Calculated properties

crystal  system  theory  remark  result
isolated neutral Cl–Fe diatomic system  lowest-lying state found, measured from the free-atom dissociation limit  scalar-relativistic MP2  not checked against measurements  interaction energy (0.2 Å apart) 8444.6 eV; interaction energy (0.25 Å apart) 5311.8 eV; interaction energy (0.3 Å apart) 3474.4 eV; interaction energy (0.35 Å apart) 2350.3 eV; interaction energy (0.4 Å apart) 1631.8 eV; interaction energy (0.45 Å apart) 1167.4 eV
an isolated pair of neutral He and Zr atoms  lowest electronic state found, relative to the separate atoms  scalar-relativistic LDA  not checked against measurements  interaction energy (0.7 Å apart) 74.17 eV; interaction energy (0.8 Å apart) 46.87 eV; interaction energy (0.9 Å apart) 30.28 eV; interaction energy (1 Å apart) 19.63 eV; interaction energy (1.1 Å apart) 12.58 eV; interaction energy (1.2 Å apart) 7.902 eV
isolated neutral Ti–V diatomic system  lowest-lying state found, measured from the free-atom dissociation limit  scalar-relativistic PBE0  not checked against measurements  interaction energy (1.1 Å apart) 33.51 eV; interaction energy (1.2 Å apart) 18.72 eV; interaction energy (1.3 Å apart) 9.659 eV; interaction energy (1.4 Å apart) 4.039 eV; interaction energy (1.5 Å apart) 1.011 eV; interaction energy (1.6 Å apart) -0.420 eV
isolated neutral H–As diatomic system  lowest-lying state found, measured from the free-atom dissociation limit  scalar-relativistic PBE0  not checked against measurements  interaction energy (0.25 Å apart) 430.8 eV; interaction energy (0.3 Å apart) 281.0 eV; interaction energy (0.35 Å apart) 192.9 eV; interaction energy (0.4 Å apart) 138.3 eV; interaction energy (0.45 Å apart) 102.5 eV; interaction energy (0.5 Å apart) 77.70 eV
isolated neutral N–Ar diatomic system  lowest-lying state found, measured from the free-atom dissociation limit  scalar-relativistic ωB97M-V  not checked against measurements  interaction energy (2.4 Å apart) 0.397 eV; interaction energy (2.6 Å apart) 0.178 eV; interaction energy (2.8 Å apart) 0.072 eV; interaction energy (3 Å apart) 0.024 eV
isolated neutral Zn–Sr diatomic system  lowest-lying state found, measured from the free-atom dissociation limit  scalar-relativistic MP2  not checked against measurements  interaction energy (0.4 Å apart) 3479.5 eV; interaction energy (0.45 Å apart) 2485.8 eV; interaction energy (0.5 Å apart) 1816.0 eV; interaction energy (0.6 Å apart) 1035.6 eV; interaction energy (0.7 Å apart) 569.0 eV; interaction energy (0.8 Å apart) 327.6 eV
an isolated pair of neutral Mg and P atoms  lowest electronic state found, relative to the separate atoms  scalar-relativistic CCSD(T)  not checked against measurements; less sure, as one determinant describes the pair poorly  interaction energy (2 Å apart) 0.553 eV; interaction energy (2.2 Å apart) -0.063 eV
isolated neutral Pd–Sn diatomic system  lowest-lying state found, measured from the free-atom dissociation limit  scalar-relativistic MP2  not checked against measurements  interaction energy (2.2 Å apart) -2.682 eV
an isolated pair of neutral Ne and Os atoms  lowest electronic state found, relative to the separate atoms  scalar-relativistic MP2  not checked against measurements  interaction energy (0.25 Å apart) 7265.7 eV; interaction energy (0.3 Å apart) 4649.9 eV; interaction energy (0.6 Å apart) 603.4 eV; interaction energy (0.7 Å apart) 341.8 eV; interaction energy (0.8 Å apart) 204.5 eV
isolated neutral S–Cu diatomic system  lowest-lying state found, measured from the free-atom dissociation limit  scalar-relativistic MP2  not checked against measurements; less sure, as one determinant describes the pair poorly  interaction energy (0.3 Å apart) 3589.1 eV
isolated neutral Si–Rb diatomic system  lowest-lying state found, measured from the free-atom dissociation limit  scalar-relativistic r2SCAN  not checked against measurements  interaction energy (0.2 Å apart) 9747.5 eV; interaction energy (0.25 Å apart) 6036.5 eV; interaction energy (0.3 Å apart) 3927.1 eV; interaction energy (0.35 Å apart) 2687.4 eV; interaction energy (0.4 Å apart) 1925.8 eV; interaction energy (0.45 Å apart) 1429.0 eV
isolated neutral Si–Cd diatomic system  lowest-lying state found, measured from the free-atom dissociation limit  scalar-relativistic MP2  not checked against measurements  interaction energy (0.5 Å apart) 1253.1 eV; interaction energy (0.6 Å apart) 722.8 eV; interaction energy (0.7 Å apart) 446.0 eV; interaction energy (0.8 Å apart) 281.2 eV; interaction energy (0.9 Å apart) 172.5 eV; interaction energy (1 Å apart) 107.0 eV
an isolated pair of neutral Be and Se atoms  lowest electronic state found, relative to the separate atoms  scalar-relativistic ωB97M-V  not checked against measurements  interaction energy (0.35 Å apart) 813.6 eV; interaction energy (0.4 Å apart) 594.3 eV; interaction energy (0.45 Å apart) 435.4 eV; interaction energy (0.5 Å apart) 320.4 eV; interaction energy (0.6 Å apart) 180.2 eV; interaction energy (0.7 Å apart) 107.9 eV
isolated neutral Cs–Hf diatomic system  lowest-lying state found, measured from the free-atom dissociation limit  scalar-relativistic PBE0  not checked against measurements  interaction energy (0.4 Å apart) 8446.2 eV; interaction energy (0.45 Å apart) 5823.8 eV; interaction energy (0.5 Å apart) 4151.6 eV; interaction energy (0.6 Å apart) 2267.8 eV; interaction energy (0.7 Å apart) 1297.1 eV; interaction energy (0.8 Å apart) 770.5 eV
isolated neutral Sr–Tc diatomic system  lowest-lying state found, measured from the free-atom dissociation limit  scalar-relativistic r2SCAN  not checked against measurements  interaction energy (0.7 Å apart) 801.9 eV; interaction energy (0.8 Å apart) 497.7 eV; interaction energy (0.9 Å apart) 309.2 eV
isolated neutral Ge–La diatomic system  lowest-lying state found, measured from the free-atom dissociation limit  scalar-relativistic MP2  not checked against measurements; less sure, as one determinant describes the pair poorly  interaction energy (0.8 Å apart) 511.2 eV; interaction energy (1.5 Å apart) 26.65 eV; interaction energy (1.6 Å apart) 17.01 eV